Computed values

amorphous InGaZnO_x (In/Ga/Zn molar ratio 1/2/1), Ga atom (bonded to 4 O; 3.24 Å from the defect) at an O vacancy (charge +2; the missing O was bonded to 2 Ga and 1 Zn; nearest metals Zn at 2.2 Å, Ga at 2.3 Å, Ga at 2.3 Å, Ga at 3.0 Å and Ga at 3.2 Å) by r2SCAN (remark: not checked against measurements; a learned potential made the glass; without the cell's charged background, about 0.2 eV higher per unit of positive charge; with the core hole its sign may differ) -> ΔE_B(Ga 1s, initial state) with respect to the pristine-film Ga average 0.10 eV, initial-state ΔBE(Ga 1s) vs. the same atom without the defect 0.19 eV
an isolated pair of neutral As and Au atoms, lowest electronic state found, head-on collision, by centre-of-mass energy by scalar-relativistic LDA (remark: not checked against measurements) -> closest-approach distance at 1 eV 1.778 angstrom, closest-approach distance at 3 eV 1.714 angstrom, closest-approach distance at 10 eV 1.578 angstrom, closest-approach distance at 30 eV 1.392 angstrom, closest-approach distance at 100 eV 1.152 angstrom, closest-approach distance at 300 eV 0.924 angstrom
underdense amorphous InGaZnO4 of density 5.53 g/cm³, In atom (bonded to 5 O; 3.87 Å from the defect) at an O vacancy holding one H (charge +1; as H on metal; the missing O was bonded to 2 In and 1 Ga; nearest metals In at 2.0 Å, In at 2.2 Å, Ga at 2.9 Å, Ga at 3.1 Å and Zn at 3.2 Å) by r2SCAN (remark: such values missed their lab check, which had only other elements; a learned potential made the glass) -> QCC C_Q for In-115 -230 MHz, η_Q 0.69
O-doped wurtzite Al0.75Sc0.25N with O on 6.25% of anion sites and charge-compensating vacancies on 2.08% of cation sites, (0001) thin film under +1% biaxial strain, one quasirandom Al35Sc12N45O3 supercell by r2SCAN+rVV10 (remark: this method missed its lab check) -> thickness coupling coefficient kt² 18.0 %
gas-phase dissociation Me2O → OCH3 + CH3, parent molecule: dimethyl ether by CCSD(T)//ωB97X-D3(BJ) (remark: not checked against measurements) -> dissociation energy at 0 K 3.53 eV
SiH2(NMe2)2 adsorbed on Si(100)-(2×1), with one H on each dimer atom, molecularly adsorbed at 0.85 per nm² by r2SCAN+rVV10 -> q_ads (Bader, net) -0.01 e, adsorption-induced change in vacuum level, ΔE_vac -0.30 eV
dissociation step Mo(NH)(OH)Cl2(ad) → Mo(NH)Cl2(ad) + OH(ad) on β-Mo2N(001) with mixed Mo/N termination by RPBE//rev-vdW-DF2 (remark: the program warned about an electronic state) -> activation barrier relative to the adsorbed reactant 1.12 eV
Si–O scission in Si(OH)3-OH by HF(aq), 1 further explicit water, etchant at 1 mol/L, associative path by PBE0-D3(BJ)/SMD//B3LYP-D4 (remark: this method missed its lab check) -> overall free-energy barrier ΔG‡ (25 °C, largest climb from the reactants or any earlier minimum) 81.1 kJ mol⁻¹, log10(k_Eyring/s⁻¹) per bond at 25 °C with 1 mol/L etchant -1.4
interstitial H near the interface of pseudomorphic Ge on Si(001), 2.7 Å into the Si from interface 1, bonded to 1 Ge + 1 Si at charge +1, bonded to 1 Si at charge -1 by r2SCAN (remark: one site in one model; shallow levels aren't counted) -> charge state of lowest formation energy over the whole Ge band gap -1 e
a-InZnO (In:Zn = 1:5), O atom (bonded to 4 Zn; 3.23 Å from the defect) at interstitial H (charge -1; as H on metal; nearest metals Zn at 1.6 Å, Zn at 1.7 Å, Zn at 2.7 Å, Zn at 2.7 Å and Zn at 2.8 Å) by r2SCAN (remark: such values missed their lab check; a learned potential made the glass; usually not the lowest form at this charge; the sign means little, as η is near 1) -> ¹⁷O quadrupole coupling C_Q (eQV_zz/h) 2.21 MHz, η_Q 0.92
isolated slab with 6 metal-atom layers built from bulk ferroelectric Pca21 Hf0.5Zr0.5O2 in the (001) orientation, H2O coverage of 2 per 26 Å² on each side, polar axis along [001], Hf and Zr on alternating planes, faces identified by the as-cut polarization by one-shot HSE06 on r2SCAN+rVV10 orbitals and geometries (remark: not checked against measurements; the film left that phase as it relaxed, and what it became depends on the search; sensitive to the arrangement of H; the k-mesh can miss a band edge) -> IP of the P+ surface 7.47 eV, ionisation energy at the polarisation's negative face 7.46 eV, E_vac − E_CBM at the positive polar face 1.91 eV, E_vac − E_CBM at the negative polar face 1.91 eV, calculated VBM–CBM gap (counting any surface states) 5.56 eV
adsorbed CH2NH2 on Mo(111) by rev-vdW-DF2 (remark: this method missed its lab check) -> formation energy (gas-phase references: CH4, NH3, H2) 0.05 eV
HBr adsorbed on bare NiAl(110), coverage 1.08 per nm², intact by rev-vdW-DF2 (remark: the same calculation in r2SCAN+rVV10 missed its lab check; at best metastable, as a reacted form is lower in r2SCAN+rVV10) -> E_slab+ads − E_slab − E_ads,free -0.29 eV
OH-terminated α-cristobalite SiO2(101) bearing 4.9 single Si–OH groups per square nanometer, C atom (in C6H15HfN2; bonded to 2 H, N and C) of the adsorbed product of the step O-Hf(NEtMe)3* → O-Hf(NEtMe)(NMeCHMe)* + HNEtMe (earlier: Hf(NEtMe)4 binds at O-H and loses NEtMe as HNEtMe), 0.61 nm⁻² coverage by PBEsol ΔSCF on r2SCAN+rVV10 geometries (remark: not checked against measurements; the product may have lower forms) -> C 1s chemical shift referenced to the carbon atom bonded to 2 H, N and C in the free tetrakis(ethylmethylamido)hafnium molecule -0.04 eV
amorphous HfO2 surface bearing 6.7 OH groups per nm², reaction [C4H9O3P]H* + Hf(NEtMe)4 → [C4H9O3P]Hf(NEtMe)3* + HNEtMe (Hf(NEtMe)4 = tetrakis(ethylmethylamido)hafnium) at a full inhibitor layer of butylphosphonic acid (bound by BuPO3H2 + OH* → PC4H10O3* + H2O; 3.3 per nm²), less one molecule per cell,, 1.19 nm² surface unit cell, gas-phase pressure of 10 Pa by transition-state theory on r2SCAN+rVV10 (remark: not checked against measurements; an unconfirmed saddle; one patch of a glass that a learned potential made; other bonds change too; the separated products may be too high; with estimated vibrations) -> log10(net TOF / s⁻¹) at 150 °C, without competing reactions 2.4, log10(net TOF / s⁻¹) at 250 °C, without competing reactions 0.9, log10(net TOF / s⁻¹) at 350 °C, without competing reactions -0.1
clean molybdenum (110) versus OH-terminated amorphous SiO2 (4.1 OH/nm²), initial uptake of tricarbonyl(trimethylenemethane)ruthenium after the inhibitor ethanol (100 Pa; a full layer wherever it stays), p_precursor = 10 Pa by transition-state theory on optB88-vdW//r2SCAN+rVV10 (no better than guessing on published processes) (remark: r2SCAN+rVV10 missed its lab check on sticking probabilities; first steps on ideal surfaces, not a film's selectivity; one patch of a glass that a learned potential made; the limits are for a further step that takes 1 s or no time; the reference surface relaxed to a lower form; the slab has a lower form; this approach missed its lab check on selectivity; uptake on Mo(110) is rough) -> lower limit of the common logarithm of the Mo(110)-to-SiO2 uptake-rate ratio at 250 °C -4.6, lower limit of the common logarithm of the Mo(110)-to-SiO2 uptake-rate ratio at 350 °C -4.0, orders of magnitude by which uptake on Mo(110) is faster than on SiO2 at 250 °C, upper limit -2.3, orders of magnitude by which uptake on Mo(110) is faster than on SiO2 at 350 °C, upper limit -0.1
3-layer-thick H-MoTe2 film stacked AbA-BaB-AbA, registry given bottom first, anions in caps by HSE06 on r2SCAN+rVV10 geometries (remark: not checked against measurements) -> layer-projected weight of the conduction band minimum (CBM) on layer 2 from the bottom 50 %, layer-projected weight of the conduction band minimum (CBM) on layer 3 from the bottom 25 %
gaseous TeCl2⁺, doublet, cation of: tellurium dichloride by ωB97X-D3(BJ) -> Hirshfeld charge on Te 0.81 e, q_Hirshfeld per Cl atom 0.10 e, Hirshfeld spin population on the Te atom 0.74, Hirshfeld atomic spin population of each Cl 0.13
a 2-atom Mo cluster on bare NiSi(010), in the setting Pnma, whose b is the shortest axis, lowest form found, including any reaction with the surface by r2SCAN+rVV10 (remark: may include a change of the surface itself; it reacts with the surface, and a lower structure may well be missing; the thin slab distorts; the surface is metastable, as it has a lower form) -> shortest Mo-Mo bond length in the cluster 3.12 angstrom, minimum distance to surface Si atoms 2.36 angstrom, total Bader charge of the cluster 0.42 e, Σm_Hirshfeld over the cluster atoms (spin only) 0.0 μ_B, adhesion energy relative to the free cluster frozen in its supported geometry (positive = bound) 9.80 eV
gaseous TaOCl, name: chlorooxotantalum by CCSD(T)//ωB97X-D3(BJ) (remark: not checked against measurements; a ground state's spin is unsure; lacks the spin-orbit correction) -> VIE 7.95 eV, adiabatic ionization energy 7.85 eV, electron affinity (vertical) 1.65 eV, adiabatic electron affinity E_ea 1.81 eV
Si–O bond-breaking reaction in H2SO4-assisted aqueous hydrolysis of a low-k organosilicate, modeled by the Si(OSiH3)2(CH3)-OSiH3 cluster, associative mechanism, 3 additional explicit waters, preformed etchant complex at 1 mol/L by ωB97M-V/C-PCM//B3LYP-D4 (remark: this method missed its lab check) -> overall free-energy barrier ΔG‡ (25 °C, largest climb from the reactants or any earlier minimum) 83.4 kJ mol⁻¹, log10(k_Eyring/s⁻¹) per bond at 25 °C with 1 mol/L pre-associated etchant -1.8
H-terminated Si(001)-(2×1) with a subsurface C neighbour (one atom, just below the reaction site), reaction SiH4(g) + H* → SiH3* + H2(g) (exchange with a surface group; the molecule's Si atom gives one of its own H atoms to the leaving group, and takes the surface's) at a surface Si atom, surface cell area 2.36 nm² by transition-state theory on ωB97M-V//r2SCAN+rVV10 with a CCSD(T) cluster correction (remark: not checked against measurements) -> log10(rate/s⁻¹) per free site from the gas at 1 Torr, 400 °C -12.4, log10(rate/s⁻¹) per free site from the gas at 1 Torr, 600 °C -8.3, log10(rate/s⁻¹) per free site from the gas at 1 Torr, 800 °C -5.7, log10(rate/s⁻¹) per free site from the gas at 1 Torr, 1000 °C -3.9, log10 k (s⁻¹) for barrier crossing from the adsorbed state, 400 °C -5.3, log10 k (s⁻¹) for barrier crossing from the adsorbed state, 600 °C -1.0
gas-phase abstraction Ir(EtCp)(cod) + OH → Ir(cyclo[C(CH2CH2)CHCHCHCH])(cod) + H2O, cod: 1,5-cyclooctadiene by transition-state theory with Eckart tunneling on PBE0-D3(BJ)//ωB97X-D3(BJ) (remark: not checked against measurements; overstated, as the saddle lies below the reactants) -> log10 rate constant (cm3 molecule-1 s-1, 100 °C, high-P limit) -10.3, log10 rate constant (cm3 molecule-1 s-1, 200 °C, high-P limit) -10.9, log10 rate constant (cm3 molecule-1 s-1, 300 °C, high-P limit) -11.3, log10 rate constant (cm3 molecule-1 s-1, 400 °C, high-P limit) -11.6
Rh(PF3)* → Rh* + PF3* on the Rh(111) surface by harmonic transition-state theory on r2SCAN+rVV10//rev-vdW-DF2 (remark: the same calculation in rev-vdW-DF2 missed its lab check on barriers; the slab's lower magnetic state isn't used) -> base-10 logarithm of the forward reaction rate constant in s⁻¹ at 200 °C 11.6, base-10 logarithm of the forward reaction rate constant in s⁻¹ at 300 °C 11.7, base-10 logarithm of the forward reaction rate constant in s⁻¹ at 400 °C 11.8, log10 of the backward rate constant in site⁻¹ s⁻¹ at 300 °C and unit coverages 10.6
Cl-covered Ru(0001) (4.0 Cl atoms per nm² on the terrace), etch step *RuO2Cl + *Cl → RuO2Cl2(g) (the Ru is an adatom, and takes Cl from the terrace), surface unit cell of 1.01 nm² by RPBE//r2SCAN+rVV10 (remark: not checked against measurements) -> energy of reaction with the products at infinite separation 3.45 eV, surface reaction energy before product desorption 0.45 eV, energy to desorb the gaseous product 3.00 eV
amorphous In-Ga-Zn oxide (In:Ga:Zn = 10:1:1), O atom (neighbours In at 2.07 Å (which has 5 O), In at 2.14 Å (6 O), In at 2.15 Å (5 O), In at 2.19 Å (6 O)), defect-free, quenched sample 1, 1 eV broadening, energy scale calibrated to ZnO's measured peak by LAK with a full core hole on r2SCAN geometries (remark: not checked against measurements; a learned potential made the glass) -> O K-edge absorption intensity at the top of peak 1 of 4 (as a cross section) 0.95 Mb, X-ray absorption cross-section σ at the 2nd of 4 O K-edge peaks 0.67 Mb, O K-edge XANES intensity at the top of peak 3 of 4 (as a cross section) 0.72 Mb, O K-edge XAS intensity at the top of peak 4 of 4 (as a cross section) 0.66 Mb
dissociative ionization of gas-phase HfCl(NH2)3 by electron impact to give Hf(NH2)3⁺ + Cl + 2e⁻ by CCSD(T)//ωB97X-D3(BJ) (remark: not checked against measurements) -> thermodynamic threshold energy at 0 K 11.33 eV
amorphous InGaZnO_x (In/Ga/Zn molar ratio 4/1/1), O atom (bonded to 1 In and 2 Ga; 3.12 Å from the defect) at interstitial H (charge +1; as a hydroxyl; nearest metals Ga at 2.5 Å, In at 2.5 Å, In at 2.5 Å, Zn at 2.7 Å and In at 3.3 Å) by LAK on r2SCAN geometries (remark: such values missed their lab check; a learned potential made the glass; the sign means little, as η is near 1) -> ¹⁷O quadrupole coupling C_Q (eQV_zz/h) 4.06 MHz
pristine (111) facet of Cu, ordered monolayer of the carboxylic acid C7HF5O2 (R-COOH → RCOO* + ½ H2, R = pentafluorophenyl), areal density 2.6 nm⁻², 1-molecule supercell by r2SCAN+rVV10 on rev-vdW-DF2 geometries (remark: not checked against measurements) -> energy change per molecule on reaction of the gas with the uncoated surface (negative if energy is released) -1.12 eV, bare-substrate work function 4.97 eV
gas-phase reaction MoOF4 + Si(OH)(CH3)(OSiH3)2 → MoO(OSi(CH3)(OSiH3)2)F3 + HF, second reactant: a molecular model of a silanol beside a methyl; surface modeled: a low-k organosilicate by PW6B95-D3(BJ)//ωB97X-D3(BJ) (remark: not checked against measurements; the new group bends back onto the metal, which a surface may not allow) -> heat of reaction ΔH at 298 K -28.8 kJ mol⁻¹
the gas-phase protolysis Rh(C2H4)2Cp + N2H4 → Rh(NH2NH)(C2H4)2 + CpH by ωB97M-V//ωB97X-D3(BJ) (remark: this method missed its lab check on transition metals' reaction enthalpies) -> heat of reaction ΔH at 298 K 129.5 kJ mol⁻¹, ΔG_rxn (100 °C, 1 bar) 126.7 kJ mol⁻¹, ΔG_rxn (200 °C, 1 bar) 125.7 kJ mol⁻¹, ΔG_rxn (300 °C, 1 bar) 124.6 kJ mol⁻¹, ΔG_rxn (400 °C, 1 bar) 123.5 kJ mol⁻¹
CuSb3Ti5 (space group P63/mcm), DFT-r2SCAN optimised crystal structure by r2SCAN -> ballistic-limit conductance per cross-sectional area, current crossing the (0001) plane 0.443 ×10¹⁵ S/m², ballistic-limit conductance per cross-sectional area, current crossing the (10-10) plane 0.249 ×10¹⁵ S/m², ballistic-limit conductance per cross-sectional area, current crossing the (11-20) plane 0.253 ×10¹⁵ S/m², ballistic-limit conductance per cross-sectional area, current crossing the (10-11) plane 0.393 ×10¹⁵ S/m²